Calculated properties

Nb2MoIrO8 (Imm2, no. 44) was studied in PET-OMat-S (machine-learned potential) (remark: without LO-TO splitting), where its top zone-centre optical mode equals 777 cm-1.

Within PBEsol, NaCl-type neptunium monotelluride is found to have a net magnetization of 2.24 μB per atom.

Within LAK, AgInSe2 (P42/m) (+0.5% uniaxial strain along [100]) is found to have a CBM effective mass of 0.42 mₑ.

Within LDA, VMo2 (I4/mmm, no. 139) is found to have an electronic DOS in a window of about ±0.2 eV centered on the Fermi energy of 0.538 states/eV per atom and a mean Fermi velocity ⟨v_F⟩ of 7.031 10⁵ m/s.

Nb2MoIr (Fm-3m, no. 225) was studied in PBEsol, where its formation enthalpy equals -0.29 eV atom⁻¹.

Within r2SCAN, alpha-silicon nitride (P31c, no. 159) (+3.6% shear strain between [0001] and [11-20]) is found to have a CBM effective mass of 0.67 mₑ. Measurements on Si3N4 (amorphous) find an electron mass of 0.5 m_e (film, approximate value).

Within rev-vdW-DF2, AuCuBi2O2S2 (P-4m2, no. 115) is found to have a median optical transition energy of 3.655 eV.

Sn5ZnSe5Te (Pmm2, no. 25) was studied in LDA, where its electronic DOS in a window of about ±0.4 eV centered on the Fermi energy equals 0.143 states/eV per atom.